1. trigonal ReFeCo (P3m1, trigonal): PBEsol average volume per atom 12.1 Å3/atom
2. χ-WCo3, -3% [0001] uniaxial strain: HSEsol net magnetic moment μ 0.59 Bohr magnetons per atom